Simulation summary

bare TiN(100) versus amorphous Si3N4 with 4.3 NH2 and 4.3 NH per nm², initial uptake of SiH2I2 with no inhibitor, precursor at 10 Pa by transition-state theory on rev-vdW-DF2//r2SCAN+rVV10 (no better than guessing on published processes) (remark: this method missed its lab check on sticking probabilities; first steps on ideal surfaces, not a film's selectivity; one patch of a glass that a learned potential made; the limits are for a further step that takes 1 s or no time; the slab has a lower form; this approach missed its lab check on selectivity; uptake on TiN(100) may be too high) => lower limit of log10 of the uptake rate on TiN(100) over that on Si3N4 (400 °C) 1.2, lower limit of log10 of the uptake rate on TiN(100) over that on Si3N4 (550 °C) -1.0, upper limit of log10 of the uptake rate on TiN(100) over that on Si3N4 (400 °C) 3.1, upper limit of log10 of the uptake rate on TiN(100) over that on Si3N4 (550 °C) 3.5